Ge1 N2 Sn1 Ti6 in C2/m, 2/2 superlattice
functional: r2SCAN
density: 5.948 g/cm³
mean distance to the nearest neighbour: 2.210 Å
lattice constant a: 10.87 Å
lattice constant b: 3.153 Å
lattice constant c: 16.50 Å
β of the conventional cell: 90.19 °

chromium molybdenum boride CrMoB3 in C2/m, 2/2 superlattice
functional: PBEsol
density: 7.016 g/cm³
mean distance to the nearest neighbour: 1.935 Å
lattice constant a: 18.56 Å
lattice constant b: 3.079 Å
lattice constant c: 5.976 Å
β of the conventional cell: 90.23 °

Co-Pd-Mn-Ni compound CoPdMnNi in R-3m, 4/4 superlattice
functional: PBEsol
density: 9.991 g/cm³
mean distance to the nearest neighbour: 2.457 Å
lattice constant a: 2.550 Å
lattice constant c: 98.80 Å
mean distance from Ni to its 12 nearest neighbours: 2.541 Å
mean distance from Mn to its 12 nearest neighbours: 2.540 Å

Ni6SnSb in Fm-3m, 1 + 1 superlattice
functional: r2SCAN
density: 9.792 g/cm³
mean distance to the nearest neighbour: 2.609 Å
lattice constant a: 7.380 Å
mean distance from Sn to its 12 nearest neighbours: 2.609 Å
mean distance from Sb to its 12 nearest neighbours: 2.609 Å

calcium hafnium titanium antimonide Ca2HfTiSb4 in P21/m, 2/2 superlattice
functional: r2SCAN
density: 6.043 g/cm³
mean distance to the nearest neighbour: 2.929 Å
lattice constant a: 8.730 Å
lattice constant b: 4.155 Å
lattice constant c: 12.05 Å
β of the conventional cell: 93.85 °

omega-Mo
functional: r2SCAN
density: 9.967 g/cm³
mean distance to the nearest neighbour: 2.541 Å
lattice constant a: 4.668 Å
lattice constant c: 2.541 Å
mean distance from Mo to its 11 nearest neighbours: 2.848 Å
lab value: Mo (bcc, Im-3m): density 10.2 g/cm³ (298 K)

F4 Mn1 O2 Ta1 in P4/mmm, 1/1 superlattice
functional: r2SCAN
density: 4.812 g/cm³
mean distance to the nearest neighbour: 1.924 Å
lattice constant a: 4.001 Å
lattice constant c: 7.412 Å
mean distance from Ta to its 6 nearest neighbours: 1.947 Å
mean distance from Mn to its 6 nearest neighbours: 1.956 Å

Ca-Cu-Au-Sn compound CaCuAuSn2 in P2/c, 2/2 superlattice
functional: r2SCAN
density: 7.821 g/cm³
mean distance to the nearest neighbour: 2.739 Å
lattice constant a: 4.944 Å
lattice constant b: 8.765 Å
lattice constant c: 11.13 Å
β of the conventional cell: 108.7 °

cesium potassium gold chloride CsKAu2Cl8 in P-1, 2/2 superlattice
functional: HSE06
density: 3.630 g/cm³
mean distance to the nearest neighbour: 2.488 Å
lattice constant a: 5.970 Å
lattice constant b: 7.041 Å
lattice constant c: 20.72 Å
mean distance from K to its 10 nearest neighbours: 3.544 Å

Sb3TeS in P2/c, 2 + 2 superlattice
functional: r2SCAN
density: 5.802 g/cm³
mean distance to the nearest neighbour: 2.796 Å
lattice constant a: 10.45 Å
lattice constant b: 8.359 Å
lattice constant c: 7.159 Å
β of the conventional cell: 106.0 °

Co-Ag-Al-Sn compound Co4Ag2AlSn in P4/mmm, 2/2 superlattice
functional: PBEsol
density: 9.389 g/cm³
mean distance to the nearest neighbour: 2.563 Å
lattice constant a: 4.073 Å
mean distance from Al to its 12 nearest neighbours: 2.649 Å
mean distance from Sn to its 12 nearest neighbours: 2.718 Å

Ti-Zn compound Ti3Zn in Pm-3m
functional: r2SCAN
density: 5.408 g/cm³
mean distance to the nearest neighbour: 2.831 Å
lattice constant a: 4.004 Å
mean distance from Zn to its 12 nearest neighbours: 2.831 Å